rVV10 run on graphite (C) (space group P63/mmc), under +3% of biaxial strain in the (0001) plane finished: unit cell dimension a = 2.544 Å, unit-cell edge length c = 6.775 Å; vs expt.: C (graphite, P63/mmc): a = 2.461, c = 6.709 Å (undoped, well-annealed natural graphite)
DFT-PBE run on rh-indium(III) oxide, Ga_In, 25% Ga doping finished: unit cell dimension a = 5.455 Å, unit-cell edge length c = 14.45 Å, ⟨d_NN⟩ (dopant site, 6-fold coordination) = 2.057 Å, relative change in mean atomic volume = -6.532 %
DFT-PBE run on hexagonal lanthanum(III) chloride finished: unit cell dimension a = 7.604 Å, unit-cell edge length c = 4.379 Å, density ρ = 3.714 g/cm3, average nearest-neighbor distance = 2.960 Å, minimum interatomic distance = 2.960 Å; vs expt.: a = 7.483, c = 4.364 Å (hexagonal), density = 3.842 g/cm³ (hexagonal, 293 K)
rev-vdW-DF2 run on 2H-WTe2 (space group P63/mmc) finished: unit cell dimension a = 3.550 Å, unit-cell edge length c = 14.12 Å, density ρ = 9.464 g/cm3, average nearest-neighbor distance = 2.743 Å, average layer spacing d_avg = 7.059 Å; vs expt.: WTe2 (Pmn21): density = 9.43 g/cm³
DFT-PBEsol run on trigonal SeTeZn2 (space group P3m1, trigonal) finished: unit cell dimension a = 4.134 Å, unit-cell edge length c = 6.789 Å
DFT-PBEsol run on Sc2InAl3N6 (space group P31m), O substituting for N (next to 3 Al and 1 In), 1 in 18 finished: unit cell dimension a = 5.659 Å, unit-cell edge length c = 5.431 Å, ⟨d_NN⟩ (dopant site, 4-fold coordination) = 2.103 Å, relative change in mean atomic volume = 0.506 %
PBE+D3(BJ) run on monoclinic InNbSe2Te2 (space group P2/m, monoclinic) finished: unit cell dimension a = 6.116 Å, lattice constant b = 3.672 Å, unit-cell edge length c = 6.980 Å
DFT-PBE run on hexagonal Ge3La3Sc (space group P-6m2, hexagonal) finished: unit cell dimension a = 4.681 Å, unit-cell edge length c = 10.65 Å
DFT-r2SCAN run on rhombohedral Co3NiSi4 (space group R3, rhombohedral), Al_Si (next to 6 Co, 1 Ni and 6 Si), 12.5% Al doping finished: unit cell dimension a = 6.218 Å, unit-cell edge length c = 7.710 Å, ⟨d_NN⟩ (dopant site, 13-fold coordination) = 2.549 Å, relative change in mean atomic volume = 1.122 %
r2SCAN+D3(BJ) run on trigonal HfS3SeZr (space group P3m1, trigonal), Te_S (site 3 of 3), substituted fraction x = 1/12 finished: unit cell dimension a = 3.690 Å, unit-cell edge length c = 12.16 Å, ⟨d_NN⟩ (dopant site, 3-fold coordination) = 2.874 Å, relative change in mean atomic volume = 3.308 %
DFT-PBE run on chalcopyrite As2MgSn, In_Sn, substituted fraction x = 1/8 finished: unit cell dimension a = 6.128 Å, unit-cell edge length c = 12.18 Å, ⟨d_NN⟩ (dopant site, 4-fold coordination) = 2.666 Å, relative change in mean atomic volume = -0.014 %
DFT-PBE run on Mg2CdZnS4 (space group I-42m), Cu substituting for Zn, under +1.2% of biaxial strain in the (001) plane, 1 in 4 finished: unit cell dimension a = 5.781 Å, unit-cell edge length c = 11.05 Å, ⟨d_NN⟩ (dopant site, 4-fold coordination) = 2.334 Å, relative change in mean atomic volume = -0.362 %
DFT-PBEsol run on monoclinic Mg3O7Zn4 (space group Cm, monoclinic), N_O (site 1 of 7), 7.14% N doping finished: unit cell dimension a = 14.04 Å, lattice constant b = 3.224 Å, unit-cell edge length c = 7.940 Å, ⟨d_NN⟩ (dopant site, 4-fold coordination) = 1.979 Å, relative change in mean atomic volume = 0.489 %
DFT-PBEsol run on Ge3Si3N8 (space group R-3m), Sb substituting for Si, 1 in 6 finished: unit cell dimension a = 5.721 Å, unit-cell edge length c = 14.14 Å, ⟨d_NN⟩ (dopant site, 6-fold coordination) = 2.066 Å, relative change in mean atomic volume = 5.517 %
PBE+D3(BJ) run on trigonal S3SeSnTi (space group P3m1, trigonal), Sb_S (site 1 of 3), (0001)-oriented, in-plane biaxial strain of +1.6%, 1 of 12 sites doped finished: unit cell dimension a = 3.615 Å, unit-cell edge length c = 11.60 Å, ⟨d_NN⟩ (dopant site, 3-fold coordination) = 2.939 Å, relative change in mean atomic volume = 1.427 %
DFT-PBE run on cinnabar-type mercuric telluride, In_Hg, substituted fraction x = 1/12 finished: unit cell dimension a = 4.673 Å, unit-cell edge length c = 10.60 Å, relative change in mean atomic volume = -2.019 %